Calculated properties

Q: What does PBEsol give for an aluminum-for-zinc substitution (Al_Zn) (site 2 of 2) in 4H-zinc sulfide (+1.6% biaxial strain in the (0001) plane, 1/16 doping)?
A: The energy of substitution is 1.01 eV.